Calculated properties

Calculations on a (112)-oriented AgMg2Eu surface (No. 63) with r²SCAN yield a surface formation energy of 0.8 J/m².
Calculations on a (010)-oriented RuInO4 surface (No. 14) with r²SCAN yield a surface formation energy of 1.3 J/m².
Calculations on a (331)-oriented MnSrNaH6 surface (No. 216) with r²SCAN (remark: may be polar) yield a surface formation energy of 0.5 J/m².
Calculations on a (010)-oriented Sr2SiSe4 surface (No. 40) with r²SCAN+rVV10 yield a surface formation energy of 0.6 J/m².
With r²SCAN, we obtain for a (211)-oriented Co4HfMg surface (No. 216) a surface formation energy of 2.3 J/m².
Calculations on the (001) surface of TaNb2O6 (P42/mnm) with r²SCAN yield a surface formation energy of 1.3 J/m².
With r²SCAN+rVV10, we obtain for a (114)-oriented BiNd2 surface (No. 139) a surface formation energy of 1.0 J/m².
Calculations on a (021)-oriented La4SiO2 surface (No. 63) with r²SCAN (remark: perhaps lowered by a distortion) yield a surface formation energy of 0.7 J/m².
With r²SCAN, we obtain for a (110)-oriented RhPt31S32 surface (No. 71) a surface formation energy of 1.1 J/m².
With r²SCAN, we obtain for a (100)-oriented Pd2Ba5 surface (No. 15) a surface formation energy of 0.3 J/m².
With r²SCAN, we obtain for the (10-1) surface of HfTa3N6 (P21/m) a surface formation energy of 1.5 J/m².
Calculations on a (111)-oriented Ti8MgCa3F40 surface (No. 8) with r²SCAN yield a surface formation energy of 0.2 J/m².